Calculated properties

crystal & space group & system & functional & remark & isotropic ¹⁰³Rh hyperfine coupling a [MHz] & axial ¹⁰³Rh hyperfine coupling b (A∥ = a + 2b) [MHz] \\
\hline
InGaZnO$_4$ & P2/m & Rh$_\text{Ga}$, Ga and Zn ordered in rows, charge -1, spin 1/2, about Cs symmetry, nucleus: Rh with 5 O at 2.07 to 2.25 Å, part of the defect and with the most spin & r2SCAN on HSE06 geometries & transition-metal guests' couplings missed their lab check; the orbital term is left out, and may be large & 17.6 & -19.8 \\
α-Al2O3 & R-3c & interstitial Rh, charge 0, spin 1/2, about C1 symmetry, nucleus: Rh with 5 O at 2.03 to 2.41 Å and 1 Al at 2.16 Å, part of the defect and with the most spin & PBEsol on HSE06 geometries & transition-metal guests' couplings missed their lab check; the orbital term is left out, and may be large & 62.1 & 24.6 \\